| compound | symmetry | functional | result | experiment |
|---|---|---|---|---|
| FeNi intermetallic | #129 | r²SCAN | saturation magnetic polarisation Js 1.79 T; spin polarization at the Fermi level -66 % | FeNi (fcc, Fm-3m): saturation magnetisation 1.6 T |
| sodium copper manganese iodide (Na2CuMnI6) | #146 | r2SCAN+U+rVV10 | saturation magnetic polarisation Js 0.14 T; spin polarization at the Fermi level 99 % | - |
| lithium strontium manganese chloride (LiSrMnCl6) | #5 | r2SCAN+U+rVV10 | saturation magnetic polarisation Js 0.21 T | - |
| MnIrZn2 intermetallic | #139 | r²SCAN | saturation magnetic polarisation Js 0.89 T; spin polarization at the Fermi level -8 % | - |
| iron niobium telluride (FeNb4Te4) | #55 | r2SCAN+rVV10 | saturation magnetic polarisation Js 0.10 T; spin polarization at the Fermi level 51 % | - |
| lithium lead titanium fluoride (LiPbTiF6) | #9 | r2SCAN+U | saturation magnetic polarisation Js 0.092 T | - |
| cesium thallium manganese bromide (CsTl2MnBr6) | #14 | r2SCAN+U+rVV10 | saturation magnetic polarisation Js 0.14 T | - |
| CaRu2 intermetallic | #194 | r²SCAN | saturation magnetic polarisation Js 0.22 T; spin polarization at the Fermi level -10 % | - |
| potassium copper chloride (K2Cu2Cl5) | #46 | r2SCAN+rVV10 | saturation magnetic polarisation Js 0.033 T; spin polarization at the Fermi level -82 % | - |
| ScRu5Ga4 | P4/mmm | r²SCAN | saturation magnetic polarisation Js 0.048 T; spin polarization at the Fermi level -8 % | - |
| cesium lithium neptunium iodide (Cs2LiNpI6) | #166 | r2SCAN+U | saturation magnetic polarisation Js 0.10 T | - |
| VCrCoPt intermetallic | #47 | r²SCAN | saturation magnetic polarisation Js 0.59 T; spin polarization at the Fermi level -3 % | - |